{"compound": "amorphous SiO2 with 4.1 OH per nm²", "system": "etch step (*O)2SiF2 + CF4(g) → (*O)SiF3 + *OCF3 (CF4 breaking the Si-O back bond; once the site has reacted with 1 HF), at the Si that starts bonded to F at 1.57, F at 1.58, O at 1.60 and O at 1.61 Å, whose 1.61 Å bond breaks, 1.45 nm² cell", "method": "transition-state theory on HSE06-D3(BJ)//r²SCAN+rVV10 with a CCSD(T) cluster correction", "remark": "r2SCAN+rVV10 missed its lab check on barriers; one patch of a glass that a learned potential made; one site of one small amorphous model; the surface is metastable, as it has a lower form", "log₁₀[r(1 Torr, 25 °C)/s⁻¹] for reaction from the gas phase (r per free site)": -50.6, "log₁₀[r(1 Torr, 250 °C)/s⁻¹] for reaction from the gas phase (r per free site)": -28.1, "log₁₀[r(1 Torr, 600 °C)/s⁻¹] for reaction from the gas phase (r per free site)": -16.0, "base-10 logarithm of the first-order rate constant in s⁻¹ for reaction of the adsorbed reactant at 25 °C": -42.9, "base-10 logarithm of the first-order rate constant in s⁻¹ for reaction of the adsorbed reactant at 250 °C": -19.5}
{"compound": "Si₀.₅Ge₀.₅(100)-(2×1), with one H on each dimer atom", "system": "etch step H2O2(g) → H2O (near the surface, with no covalent bond to it) + O (on the site's own Si and its neighbour Ge), with the surface's Si-Ge (the named bond) parted (the first reaction of H2O2 near the Si-Ge dimer bond of (*Ge)(*GeH)(*Si)SiH), initial bond lengths at one Si site: Si–H 1.49 Å, Si–Si 2.36 Å, Si–Ge 2.40 and 2.45 Å, cell area 1.22 nm²", "method": "transition-state theory on HSE06-D3(BJ)//r²SCAN+rVV10 with a ωB97M-V cluster correction", "remark": "r2SCAN+rVV10 missed its lab check on barriers; another bond may react more easily; one random arrangement of the alloy", "log10 of the rate of passing over the activation barrier in s⁻¹ per available site, gas reactant at 1 Torr, 25 °C": -16.2, "log10 of the rate of passing over the activation barrier in s⁻¹ per available site, gas reactant at 1 Torr, 250 °C": -8.2, "log10 of the rate of passing over the activation barrier in s⁻¹ per available site, gas reactant at 1 Torr, 600 °C": -3.7, "log10 of the first-order rate constant in s⁻¹ for reaction of the adsorbed reactant at 25 °C": -9.8, "log10 of the first-order rate constant in s⁻¹ for reaction of the adsorbed reactant at 250 °C": -0.5}
{"compound": "H-terminated Si(001)-(2×1) except at the reaction site", "system": "reaction GeCl2(g) → GeCl2* (addition to dangling bonds; the Ge atom bridges the two sites) at the two atoms of one dimer (bare Si and bare Si), in-plane supercell area 2.36 nm²", "method": "transition-state theory on RPBE//r²SCAN+rVV10", "remark": "r2SCAN+rVV10 missed its lab check on barriers; a barrierless path may exist; a lower path may exist", "log10 of the gas-surface reaction rate in s⁻¹ per free site at a reactant gas pressure of 1 Torr and 1000 °C": 1.9, "log₁₀ of the first-order rate constant for reaction from the adsorbed state, in s⁻¹, at 400 °C": 3.5, "log₁₀ of the first-order rate constant for reaction from the adsorbed state, in s⁻¹, at 600 °C": 5.7, "log₁₀ of the first-order rate constant for reaction from the adsorbed state, in s⁻¹, at 800 °C": 7.0, "log₁₀ of the first-order rate constant for reaction from the adsorbed state, in s⁻¹, at 1000 °C": 7.9}